GW (G₀W₀@r2SCAN) predicts that Zn3Mo2O9 (space group P21/m) has a calculated direct band gap of 5.53 eV, a quasiparticle renormalization factor Z at the VBM of 0.77, a Z_CBM of 0.79, a calculated band gap with SOC of 5.45 eV and a calculated smallest direct gap including spin–orbit coupling (SOC) of 5.53 eV.
HSE06 gives radium cadmium niobium oxide (Ra₃CdNb₂O₉) (space group P3̄m1) a calculated direct band gap of 4.57 eV, a calculated band gap with SOC of 4.41 eV and a calculated smallest direct gap including spin–orbit coupling (SOC) of 4.49 eV.
HSE06 gives CuV2(P2O7)2 (space group P21/c) a calculated direct band gap of 2.58 eV.
HSE06 predicts that strontium silver bromide (SrAgBr₆) (space group P1̄) has a calculated direct band gap of 1.14 eV.